Formula	Space group	Theory	Onset of direct absorption at 1 per μm [eV]	Calculated onset above band gap [eV]	Onset of direct absorption at 10 per μm [eV]	Direct absorption at 589 nm [per μm]	Efficiency of an ideal solar cell 0.5 μm thick by direct absorption [%]
TlBiMnF6	P-31c	r2SCAN+U shifted to the HSE06 gap	4.89	0.17	5.02	0.00	0.0
monoclinic BaSn(PO₄)₂	C2/m	r2SCAN shifted to the HSE06 gap	6.73	0.78	7.15	0.00	0.0
rhombohedral Li₂Hf(OH)₆	R3̄	r2SCAN+rVV10 shifted to the HSE06 gap	7.29	0.01	7.83	0.00	0.0
AcTiO3Cl	C2/m	r2SCAN shifted to the HSE06 gap	5.05	0.14	5.07	0.00	0.0
Cs3Cd(NO3)I4	Pnma	r2SCAN+rVV10 shifted to the HSE06 gap	4.26	0.02	4.69	0.00	0.0
triclinic Li₃Ni(BO₃)₂	P1̄	r2SCAN+U shifted to the HSE06 gap	3.04	0.00	3.07	0.00	4.2
rhombohedral Cs₂Pa₃PuO₁₂	R3̄m	r2SCAN shifted to the HSE06 gap	2.90	0.06	3.14	0.00	5.7
Na3VO2S2	Pbca	r2SCAN shifted to the HSE06 gap	3.42	0.04	3.45	0.00	1.6
orthorhombic BeN₆O₁₄	Fdd2	r2SCAN+rVV10 shifted to the HSE06 gap	3.19	0.02	3.22	0.00	2.5
rhombohedral CaPdF₆	R3̄m	r2SCAN shifted to the HSE06 gap	4.48	0.33	5.75	0.00	0.0
rhombohedral KSn₂(AsO₄)₃	R3̄c	r2SCAN shifted to the HSE06 gap	5.24	1.07	5.84	0.00	0.0
gamma-lead tetragermanate	-	r2SCAN shifted to the HSE06 gap + SOC	5.02	0.10	5.24	0.00	0.0